First-principles data

r²SCAN+D4 gives GaNbSi in Cmcm a theoretical bandgap of 0.00 eV.
HSE06 gives Pd<sub>3</sub>Rb<sub>2</sub>Te<sub>4</sub> in Fmmm a theoretical bandgap of 1.04 eV.
HSE06 gives Zr<sub>4</sub>SrBa<sub>3</sub>O<sub>12</sub> in P4<sub>2</sub>/nmc a theoretical bandgap of 4.87 eV.
G0W0 with spin-orbit coupling predicts that Ga<sub>2</sub>Na<sub>2</sub>SiP<sub>4</sub> in P-42<sub>1</sub>m has a theoretical bandgap of 1.23 eV.